compound, space group, case, theory, result
Al2CmN3, Cmc21, -, HSE, calculated band gap 2.36 eV
Mg9In14GeS32, Cmm2, -, r²SCAN, shear modulus 27 GPa; Young's modulus 72 GPa
BaHg3ZnTe5, P213, -, r²SCAN, bulk modulus 18 GPa
CsBa6HfRu4O18, P-3m1, -, r2SCAN+rVV10, volume 15.9 Å³/atom
(110)-oriented Ba12H5F19 surface, P-42m, -, r²SCAN, surface energy 0.45 J/m2
AlRhF6, P21/c, -, r²SCAN, shear modulus 53 GPa; Young's modulus 122 GPa
CdAl3PbAs5, P1, neutral Cd vacancy, r2SCAN+rVV10, change of the net moment by a vacancy 0.97 μB
KCu3O4, P4/mmm, -, r2SCAN+U, formation energy -0.94 eV/atom